Simulation summary

SrAuO2 (C2/m), -0.5% uniaxial strain along [010]
functional: mBJ
calculated minimum direct band gap: 2.440 eV

MgCeCu2 (P63/mmc)
functional: MACE-MPA-0 (machine-learned potential)
mean atomic volume: 20 Å^3/atom

Na2UF6 (P321)
functional: PBEsol+SOC
net magnetic moment μ: 0.2 Bohr magnetons per atom

In3Al3P4As2 (P3m1)
functional: HSE06
calculated minimum direct band gap: 1.802 eV
mh* (harmonic average over directions): 0.291 m_e